DFT results

formula & symmetry & method & remark & mixing enthalpy with respect to Cmm2 PbSi3C2Ge2 and Cmm2 PbTa3C2Ge2 [meV atom⁻¹] \\
\hline
PbTa2SiC2Ge2 & P2 & DFT-PBE & doubtful: the cell and its end members may not have kept one structure & -41.12 \\
PbTaSi2C2Ge2 & P2 & DFT-PBE & doubtful: the cell and its end members may not have kept one structure & 26.06 \\